Computed values

compound & symmetry & theory & K0 [GPa] \\
\hline
Hf4BN3 & R-3m & r2SCAN & 244 \\